Task: estimate the LAK with a full core hole on r2SCAN geometries result for an O atom (neighbours Ga at 1.83 Å (which has 4 O), Zn at 1.93 Å (4 O), In at 2.10 Å (5 O)) in a-InGaZnO4 (cooling rate 270 K/ps) (defect-free, melt-quenched sample 1, broadened by 1 eV, energy scale aligned to the experimental peak of ZnO) (remark: such values missed their lab check; a learned potential made the glass).
Answer: oxygen K-edge XAS onset (0.25 Mb cross-section threshold) 531.92 eV, spectral centroid Ec of the oxygen K-edge absorption in the range 528 to 548 eV 538.38 eV, 1st peak energy in O K-XANES (of 2 peaks) 534.8 eV and position of the 2nd of 2 oxygen K-edge absorption peaks 538.4 eV